{"formula": "MnFe2Ni", "sg": "No. 123", "xc": "RPA@PBEsol", "remark": "doubtful: it includes the strain energy of another functional's geometry", "ΔH_f [eV per atom]": 0.06}
{"formula": "SrPbO2", "sg": "No. 164", "xc": "r²SCAN+rVV10", "remark": "doubtful: it includes the strain energy of another functional's geometry", "ΔH_f [eV per atom]": -2.06}
{"formula": "KAlSe2", "sg": "I4/mcm", "case": "+2.4% biaxial strain in the (001) plane, other dimensions held", "xc": "HSE06+BSE", "reflectance (589 nm) [%]": 16.94, "optical constant n at 589 nm": 2.399}
{"formula": "C2H6N4Se2", "sg": "No. 14", "case": "at a pressure of 4.5 GPa", "xc": "DFT-LDA", "electron effective mass m* [m₀]": 1.83}
{"formula": "ErSnO", "sg": "No. 129", "xc": "DFT (r2SCAN)", "ΔH_f [eV per atom]": -2.34}
{"formula": "HfTa2SiC3", "sg": "No. 160", "xc": "SevenNet-l3i5 (machine-learned potential)", "ΔH_f [eV per atom]": -0.45}
{"formula": "Fe2InSi", "sg": "P4/mmm", "xc": "DFT (PBEsol)", "lowest q = 0 optical phonon frequency ν_opt (minus sign if imaginary) [1/cm]": 127.5}
{"formula": "Pb7SSe5Te", "sg": "No. 160", "xc": "hybrid DFT (HSE06)", "remark": "doubtful: it includes the strain energy of another functional's geometry", "ΔH_f [eV per atom]": -0.58}
{"formula": "ordered SnSe0.5Te0.5", "case": "freestanding sheet, biaxial in-plane strain ε = +2%", "xc": "hybrid DFT (HSE06)", "CBM depth below vacuum [eV]": 3.32}
{"formula": "Zr2PtNiSi2", "sg": "No. 160", "xc": "DFT (PBEsol)", "electron effective mass m* [m₀]": 1.45}
{"formula": "In3Al2AsSb4", "sg": "C2", "xc": "DFT (PBEsol)", "remark": "doubtful: the gap is so narrow that the bands may be inverted", "directional harmonic mean hole mass ⟨1/m_h*⟩⁻¹ [m₀]": 0.056}
{"formula": "Co2S", "sg": "Cmcm", "xc": "SCAN+rVV10", "mean density of states in a window of roughly ±0.2 eV centred on E_F [states/eV per atom]": 0.902}
{"formula": "Ba2SnPbO6", "sg": "No. 123", "xc": "hybrid DFT (HSE06)", "remark": "doubtful", "calculated VBM–CBM gap [eV]": 0.41}
{"formula": "Sc4Se", "sg": "No. 64", "xc": "DFT (PBEsol)", "mean density of states in a window of roughly ±0.2 eV centred on E_F [states/eV per atom]": 1.433}
{"formula": "Cu2Ge", "sg": "Pnma", "xc": "DFT (r2SCAN)", "cell volume per atom [Å³/atom]": 13.0}
{"formula": "HgZnSn2Sb4", "sg": "No. 40", "xc": "DFT (r2SCAN)", "mass density [g/cc]": 6.161, "average nearest-neighbor distance [Å]": 2.706, "unit cell dimension a [Å]": 9.080, "b [Å]": 9.086, "unit-cell parameter c [Å]": 12.94}